Calculations on ZnAt2 in I-42d with DFT-HSE06 yield an elastic constant C13 of 6.63 GPa, an elastic constant C33 of 14.02 GPa, an elastic constant C44 of 8.00 GPa, a Poisson's ratio (Hill average) of 0.204, a longitudinal speed of sound in a polycrystal of 1.430 km/s and a transverse speed of sound in a polycrystal of 0.871 km/s.
Calculations on Co3FeTi12 in C2/m, no. 12 with DFT-r2SCAN yield a volume of 15 Å³ per atom.
With DFT-PBEsol, we obtain for ordered BeAl0.5Ga0.5SiAs3 in P1, no. 1 a volume of 20 Å³ per atom.
With vdW-DF-cx, we obtain for Mn2LaBaS5 in P4/mmm, no. 123 (under biaxial strain of +1.5% in the (001) plane, other dimensions fixed) a density of states within about 0.2 eV of the Fermi level of 0.297 states/eV per atom, a spin polarisation near the Fermi level of 11.96 % and a largest spin moment on one atom of 3.940 μB.
With DFT-PBEsol, we obtain for Cu2Ir2Ru3 in R-3m, no. 166 a bulk modulus of 288 GPa.
With PET-OMAD-S (machine-learned potential), we obtain for AuLa3N3 in P4/mmm, no. 123 a volume of 18 Å³ per atom.
With HSEsol, we obtain for Ga5MgPt4 in Cm, no. 8 (uniaxial strain ε = +2% along [001]) a volume of 16 Å³ per atom.
With DFT-r2SCAN, we obtain for Cd6S5Se in R3m, no. 160 a volume of 26 Å³ per atom.
With PBE0@PBE, we obtain for tellurium(IV) bromide (TeBr4) in I41/amd, no. 141 a theoretical band gap of 3.9 eV.
With SG4, we obtain for Hg2SiS4 in I-42m a hole mass (harmonic mean over directions) of 0.895 m_e, a shear modulus (Hill average) of 14.51 GPa, a Young's modulus (Hill average) of 38.12 GPa, an elastic constant C11 of 45.16 GPa and an elastic constant C12 of 23.41 GPa.
With MACE-MPA-0 (machine-learned potential), we obtain for InZnGeAs3 in Cm, no. 8 (+1.5% (001) biaxial strain) an energy relative to the unstrained cell of 2.529 meV/atom and a mean in-plane stress, positive in tension of 1.050 GPa.
Calculations on GaZnNi4Hf2 in P-3m1, no. 164 with DFT (LDA) yield a density of states within about 0.2 eV of the Fermi level of 0.640 states/eV per atom.
Calculations on BaSrLuFeO6 in F-43m with DFT-HSE06 yield a largest spin moment on one atom of 2.832 μB.
With HSE12, we obtain for GaNi5P in P4/mmm, no. 123 (+0.8% (100) biaxial strain) a density of states within about 0.2 eV of the Fermi level of 0.086 states/eV per atom, an energy relative to the unstrained cell of 1.412 meV/atom and a mean in-plane stress, positive in tension of 2.342 GPa.
Calculations on Pd2MoTi3 in P-3m1, no. 164 (external pressure of 8 GPa) with PET-OMat-S (machine-learned potential) yield a volume of 15 Å³ per atom.
Calculations on Hg4PbS3Te2 in I4/mmm, no. 139 with WC yield a theoretical band gap of 0.0 eV.
With r2SCAN+D3(BJ), we obtain for C5H4N2Se2 in P21/m, no. 11 (external pressure of 1.5 GPa) a longest distance from Se to its first shell of neighbours of 1.887 Å and a change in volume of -6.604 %.
Calculations on SnTi5 in Cmmm, no. 65 with DFT-HSE06 yield a theoretical band gap of 0.0 eV.
Calculations on Co4Al3Si in P4/mmm with DFT (LDA) yield an elastic constant C13 of 192.4 GPa, an elastic constant C33 of 241.8 GPa, an elastic constant C44 of 150.8 GPa, a largest spin moment on one atom of 0.293 μB, a Poisson's ratio (Hill average) of 0.315 and a longitudinal speed of sound in a polycrystal of 7.113 km/s.
With DFT (LDA), we obtain for ordered Zr0.5Ti0.5Se2 in P2/m, no. 10 (under biaxial strain of -3% in the (001) plane, other dimensions fixed) a density of states within about 0.2 eV of the Fermi level of 0.251 states/eV per atom, an energy relative to the unstrained cell of 14.36 meV/atom and a mean in-plane stress, positive in tension of -3.806 GPa.
Calculations on NiLuSi in I41md, no. 109 (with the lattice vectors of CeNiSi) with DFT-r2SCAN yield an elastic constant C33 of 156.8 GPa, an elastic constant C44 of 44.03 GPa, a Poisson's ratio (Hill average) of 0.269, a longitudinal speed of sound in a polycrystal of 4.290 km/s, a transverse speed of sound in a polycrystal of 2.412 km/s and an elastic Debye temperature of 301.1 K.
With DFT-r2SCAN, we obtain for HfLi2K2Se4 in C2/m, no. 12 a bulk modulus of 34 GPa.
Calculations on titanium(II) telluride (TiTe) in P-6m2, no. 187 with DFT-r2SCAN yield a density of 6.857 g/cm³, a mean distance to the nearest neighbour of 2.793 Å, a lattice constant a of 3.674 Å, a lattice constant c of 3.635 Å and a mean distance from the Ti site to its 6 nearest neighbours of 2.793 Å.
With DFT-r2SCAN, we obtain for AgSmLa2 in I4/mmm, no. 139 (remark: not the ground state) a formation energy of -0.1 eV per atom.
Calculations on Fe5CoNi2 in I4/mmm (+2% biaxial strain in the (001) plane) with MACE-MPA-0 (machine-learned potential) yield a volume of 12 Å³ per atom.
Calculations on In3BP4 in Imm2 (-2.4% biaxial strain in the (001) plane) with DFT-r2SCAN yield a lattice constant a of 3.733 Å, a lattice constant b of 11.66 Å, a lattice constant c of 8.200 Å, a density of 4.457 g/cm³, a mean distance to the nearest neighbour of 2.283 Å and a shortest distance from P to its first shell of neighbours of 1.791 Å.
Calculations on SnCdAg2Se3Te in Cm, no. 8 with N12 yield a lowest optical phonon at the zone centre (negative if imaginary) of 28.98 cm⁻¹.
Calculations on HfMgN2 in I41/amd, no. 141 with DFT-PBEsol yield a theoretical smallest direct gap of 0.677 eV.
With DFT (LDA), we obtain for AuAgRb2H6 in I4/mmm, no. 139 (remark: doubtful: it includes the strain energy of another functional's geometry) a formation energy of -0.2 eV per atom.
Calculations on CdHg5S2Te4 in P3m1 with DFT-r2SCAN yield a bulk modulus of 43 GPa.
Calculations on VFeSc2O6 in R3, no. 146 (under biaxial strain of -2.4% in the (0001) plane, other dimensions fixed) with DFT-r2SCAN (remark: doubtful: the run may have ended in a false, metastable or unconverged electronic or spin state) yield a net magnetic moment of 0.6 μB per atom.
Calculations on C10H24As2O4 in C2/m, no. 12 with rVV10 yield a volume of 10 Å³ per atom.